InSb2S4Cl [C2/m], Sb on In's site, in the growth that favours it most by r2SCAN+rVV10 with HSE06 band edges (remark: further charges may be stable) → defect formation energy of the +2 charge state for E_F at the valence band edge -1.14 eV, defect formation energy of the +1 charge state for E_F at the valence band edge -0.54 eV, defect formation energy of the 0 charge state for E_F at the valence band edge 0.03 eV
FS2SbSr [P-1], N substitutional on S, most favourable growth environment for this defect, position 2i, (x, y, z) = (0.16, 0.38, 0.38) by r2SCAN+rVV10 with HSE06 band edges → E_form (E_F at midgap) 2.73 eV
Ag2As2BaCa [P-3m1], (01-12) slab, Ag-terminated, with As beneath, from the bulk band edges by hybrid DFT (HSE06) → electron affinity χ 2.35 eV
CuGd2O14S2Te2 [P-1], (011) slab, terminated by half a plane of O, with O, half a plane of S, O, half a plane of O and Gd beneath, from the bulk band edges by DFT (r2SCAN) → valence band maximum below the vacuum level 8.61 eV